Calculations on Si2Cl6(ads) on (Co,Si)-terminated CoSi(100) with preadsorbed Co (20.5 nm⁻²) (1.17 nm² surface supercell) with r2SCAN+rVV10//rev-vdW-DF2 (remark: the same calculation in rev-vdW-DF2 missed its lab check on clean surfaces; the energy of spin polarization is rev-vdW-DF2's; it may split as it lands; the slab's lower magnetic state isn't used) yield an Ead (negative = bound) of -1.44 eV.
With ωB97M-V//r2SCAN+rVV10, we obtain for ZnEt2 adsorbed on bare amorphous HfO2 (intact molecule, surface coverage 0.84 nm^-2) (remark: not checked against measurements; one small patch, and a learned potential made the glass; at best metastable, as a reacted form is lower in r2SCAN+rVV10) an energy of adsorption, negative when adsorption is favorable of -1.86 eV.
Calculations on H2O adsorbate on Ru(0001) predosed with 1.3 dmpd per square nanometre (1.59 nm² cell, dmpd: 2,4-dimethylpentadienyl) with r2SCAN+rVV10//rev-vdW-DF2 (remark: the same calculation in rev-vdW-DF2 missed its lab check on clean surfaces) yield an Ead (negative = bound) of -0.65 eV.
With optB88-vdW//rev-vdW-DF2, we obtain for Mo(N(CH3)2)4 adsorbed on H-precovered Mo(321) (10.8 H/nm²) (1.67 nm² surface supercell) (remark: the same calculation in rev-vdW-DF2 missed its lab check on clean surfaces) an Ead (negative = bound) of -2.80 eV.